IrPtNi2Si4 (Pm)
functional: r²SCAN
shortest Ir–neighbor distance in the first coordination shell: 2.323 Å
distance from Ir to its farthest first-shell neighbor: 2.844 Å